{"formula": "interstitial H near the interface of Al2O3 on Si(001)", "case": "1.0 Å into the amorphous Al2O3 from interface 2, the lower (001) face of Si against Al2O3, bonded to 1 O at charge +1, bonded to 1 Si at charge -1", "xc": "TASK", "remark": "one site in one model; shallow levels aren't counted; its depth differs with its charge", "stable defect charge at EF − EV = 0, with EV that of Si [e]": 1, "stable charge state at the Si CBM [e]": -1}
{"formula": "Si vacancy near the Si4O5N2/Si(001) interface", "case": "2.1 Å into the Si from interface 1, at a site bonded to 4 Si", "xc": "TASK", "remark": "one site in one model; shallow levels aren't counted; a nearby site is lower; a lower state of another sort isn't counted; a broken-symmetry spin state", "stable defect charge at EF − EV = 0, with EV that of Si [e]": 1, "stable charge state at the Si CBM [e]": -1}
{"formula": "Pt on Si's site with added H near the interface of SiO2 on Si(001) (model 3)", "case": "3.4 Å into the Si from interface 1", "xc": "HISS", "remark": "one site in one model; shallow levels aren't counted; the passivant doesn't stay bonded at the defect", "stable defect charge at EF − EV = 0, with EV that of Si [e]": 1, "stable charge state at the Si CBM [e]": -1}
{"formula": "nitrogen substituting for silicon with added hydrogen close to the interface between Si2N2O and Si(001)", "case": "3.9 Å into the Si from interface 1", "xc": "HISS", "remark": "one site in one model; shallow levels aren't counted; includes a wider rearrangement of the stack", "stable defect charge at EF − EV = 0, with EV that of Si [e]": 2, "stable charge state at the Si CBM [e]": 0.00}